Calculations on L12 ScPt<sub>3</sub> (111) (space group No. 221) (d<sub>slab</sub> = 6.9 Å) with r²SCAN yield an electronic density of states near the Fermi level (within about 0.2 eV) of 0.880 states/eV per atom.
With DFT-LDA, we obtain for orthorhombic ordered In<sub>0.75</sub>Al<sub>0.25</sub>N (space group No. 26) an average volume per atom of 13.8 Å³/atom.